{"compound": "intermetallic Cu₆Zn₆In", "space_group": "C2/m", "system": "neutral Cu_Zn (site 3 of 3), 26-atom cell", "method": "HISS", "density of electronic states g(E) within roughly 0.4 eV on either side of the Fermi level [states/eV per atom]": 0.188}
{"compound": "SrMgCu10", "space_group": "Pmmm", "system": "neutral Cu vacancy (site 2 of 5), 24-atom cell", "method": "DFT (PBEsol)", "density of electronic states g(E) within roughly 0.4 eV on either side of the Fermi level [states/eV per atom]": 0.344}
{"compound": "tantalum niobium germanide Ta₄NbGe₃", "space_group": "I4/mcm", "method": "r2SCAN meta-GGA", "density of electronic states g(E) within roughly 0.4 eV on either side of the Fermi level [states/eV per atom]": 0.480}
{"compound": "Sc4C2F3", "system": "N substituting for C in a sheet, 1 in 8", "method": "DFT-LDA", "density of electronic states g(E) within roughly 0.4 eV on either side of the Fermi level [states/eV per atom]": 0.304}
{"compound": "Ta₄RuRh₃Ga₂Al₂", "space_group": "Imm2", "method": "DFT (PBEsol)", "remark": "doubtful: it relaxed to a cell whose proportions differ from the given one's by over 8%", "density of electronic states g(E) within roughly 0.4 eV on either side of the Fermi level [states/eV per atom]": 0.450, "G_VRH [GPa]": 70.90, "Hill Young's modulus EH [GPa]": 191.7, "maximum zone-centre phonon frequency ω_max of the modelled cell [cm-1]": 355.0, "enthalpy of mixing ΔH_mix from the P6̄m2 end members Ta₂Rh₂GaAl and Ta₂Ru₂GaAl [meV per atom]": -11.51, "polycrystalline Poisson's ratio ν (Hill average)": 0.352}
{"compound": "zirconium palladium germanide Zr₂PdGe₂", "space_group": "P4/mbm", "method": "BEEF-vdW", "density of electronic states g(E) within roughly 0.4 eV on either side of the Fermi level [states/eV per atom]": 0.489}
{"compound": "CsCl-type PdAl", "system": "Sn_Pd, 12.5% Sn", "method": "r2SCAN meta-GGA", "density of electronic states g(E) within roughly 0.4 eV on either side of the Fermi level [states/eV per atom]": 0.224}
{"compound": "PdGa4Al", "space_group": "I4/mcm", "system": "neutral Ga-on-Pd antisite, 24-atom cell", "method": "DFT (PBEsol)", "remark": "doubtful", "density of electronic states g(E) within roughly 0.4 eV on either side of the Fermi level [states/eV per atom]": 0.292}
{"compound": "Cu₂Sb₂S₅", "system": "Cd_Sb in a sheet, 1 in 8", "method": "DFT-LDA", "remark": "doubtful: the cells may differ in a second way, such as a distortion that only some of them made, so their differences needn't come from the stated change", "density of electronic states g(E) within roughly 0.4 eV on either side of the Fermi level [states/eV per atom]": 0.546}
{"compound": "niobium vanadium silicide Nb₄VSi₃", "space_group": "C2/c", "system": "neutral Va_Si (next to 8 Nb and 2 Si), 32-atom cell", "method": "r2SCAN meta-GGA", "density of electronic states g(E) within roughly 0.4 eV on either side of the Fermi level [states/eV per atom]": 0.587}
{"compound": "hafnium aluminum nitride Hf₃AlN", "space_group": "Cmcm", "system": "As_Al, 1 in 6", "method": "HSE06 hybrid DFT", "density of electronic states g(E) within roughly 0.4 eV on either side of the Fermi level [states/eV per atom]": 0.365}
{"compound": "lanthanum rhodium nickel boride LaRh₂NiB", "space_group": "P2/m", "system": "Co_Ni, 1 in 6", "method": "DFT (PBEsol)", "density of electronic states g(E) within roughly 0.4 eV on either side of the Fermi level [states/eV per atom]": 0.240}
{"compound": "intermetallic Pd₃Ag₂Hg₂", "space_group": "C2/c", "method": "BEEF-vdW", "density of electronic states g(E) within roughly 0.4 eV on either side of the Fermi level [states/eV per atom]": 0.324}
{"compound": "zirconium tungsten oxide ZrWO₄", "space_group": "I4₁/amd", "method": "rev-vdW-DF2", "density of electronic states g(E) within roughly 0.4 eV on either side of the Fermi level [states/eV per atom]": 0.682}
{"compound": "intermetallic Co₃PtAl₄", "space_group": "P4/mmm", "system": "Zn_Al, 1 in 16", "method": "DFT (PBEsol)", "density of electronic states g(E) within roughly 0.4 eV on either side of the Fermi level [states/eV per atom]": 0.480}
{"compound": "molybdenum nickel boride Mo₃NiB₃", "space_group": "Cmcm", "system": "Ta_Mo (15-fold site), 1 in 18", "method": "vdW-DF2", "density of electronic states g(E) within roughly 0.4 eV on either side of the Fermi level [states/eV per atom]": 0.385}
{"compound": "calcium copper oxide Ca₃Cu₂O₅", "space_group": "Immm", "method": "LAK", "density of electronic states g(E) within roughly 0.4 eV on either side of the Fermi level [states/eV per atom]": 0.186}
{"compound": "intermetallic AuAg₈In₃", "space_group": "P3m1", "system": "neutral Au_Ag (site 7 of 8), 48-atom cell", "method": "r²SCAN+D3(BJ)", "remark": "doubtful", "density of electronic states g(E) within roughly 0.4 eV on either side of the Fermi level [states/eV per atom]": 0.227}
{"compound": "Ba2Rh5Ge4", "space_group": "Fmmm", "system": "neutral Ba vacancy, 33-atom cell", "method": "DFT (PBEsol)", "density of electronic states g(E) within roughly 0.4 eV on either side of the Fermi level [states/eV per atom]": 0.387}
{"compound": "palladium copper oxide Pd₃CuO₆", "space_group": "Cmmm", "system": "neutral Vac_Pd (4-fold site), 30-atom cell", "method": "BEEF-vdW", "density of electronic states g(E) within roughly 0.4 eV on either side of the Fermi level [states/eV per atom]": 0.527}
{"compound": "yttrium copper silicide YCuSi", "space_group": "P4/nmm", "system": "neutral Vac_Si, 24-atom cell", "method": "HSE06 hybrid DFT", "density of electronic states g(E) within roughly 0.4 eV on either side of the Fermi level [states/eV per atom]": 0.367}
{"compound": "NbCrN", "space_group": "P4/nmm", "system": "neutral N vacancy, 24-atom cell", "method": "BLYP", "density of electronic states g(E) within roughly 0.4 eV on either side of the Fermi level [states/eV per atom]": 0.484}
{"compound": "intermetallic TiAu₂", "space_group": "I4/mmm", "system": "Pt_Au, 1 in 18", "method": "r2SCAN meta-GGA", "density of electronic states g(E) within roughly 0.4 eV on either side of the Fermi level [states/eV per atom]": 0.548, "spin polarisation near the Fermi level [%]": 24.29, "total magnetization of the cell [Bohr magnetons]": 2.759, "highest spin moment of any atom [Bohr magnetons]": 0.569}
{"compound": "TiSn2PtSe8", "space_group": "P1", "system": "neutral Ti-on-Sn antisite (site 1 of 2), 24-atom cell", "method": "HSE06 hybrid DFT", "density of electronic states g(E) within roughly 0.4 eV on either side of the Fermi level [states/eV per atom]": 0.168}
{"compound": "titanium tantalum niobium carbide Ti₃Ta₄NbC₄", "space_group": "P3m1", "system": "neutral Ti_Ta (site 3 of 4), 48-atom cell", "method": "HSE06 hybrid DFT", "density of electronic states g(E) within roughly 0.4 eV on either side of the Fermi level [states/eV per atom]": 0.449}
{"compound": "GaB₅P₆", "space_group": "P3m1", "system": "O_P (site 2 of 6), 5.56% O", "method": "DFT (PBEsol)", "density of electronic states g(E) within roughly 0.4 eV on either side of the Fermi level [states/eV per atom]": 0.096}
{"compound": "intermetallic V₆PtIn", "space_group": "Pm3̄", "method": "r²SCAN+D3(BJ)+SOC", "density of electronic states g(E) within roughly 0.4 eV on either side of the Fermi level [states/eV per atom]": 1.141}
{"compound": "intermetallic CaPtPdAl₂", "space_group": "P4/nmm", "method": "DFT (PBEsol)", "density of electronic states g(E) within roughly 0.4 eV on either side of the Fermi level [states/eV per atom]": 0.500}
{"compound": "intermetallic Hf₃ZrCo₂", "space_group": "Pmc2₁", "method": "DFT (PBEsol)", "density of electronic states g(E) within roughly 0.4 eV on either side of the Fermi level [states/eV per atom]": 0.768, "G_VRH [GPa]": 43.77, "Hill Young's modulus EH [GPa]": 118.9, "polycrystalline Poisson's ratio ν (Hill average)": 0.358, "isotropic aggregate VP [km/s]": 4.117, "S-wave velocity of the polycrystalline material [km/s]": 1.935}
{"compound": "barium zinc antimonide BaZn₂Sb₂", "space_group": "I4/mmm", "system": "Te_Sb, 1 in 10", "method": "DFT (PBEsol)", "density of electronic states g(E) within roughly 0.4 eV on either side of the Fermi level [states/eV per atom]": 0.165}
{"compound": "lithium platinum silicide Li₄Pt₃Si", "space_group": "R32", "method": "r2SCAN meta-GGA", "density of electronic states g(E) within roughly 0.4 eV on either side of the Fermi level [states/eV per atom]": 0.244}
{"compound": "CrB-type ScSi", "method": "optB88-vdW", "density of electronic states g(E) within roughly 0.4 eV on either side of the Fermi level [states/eV per atom]": 0.552}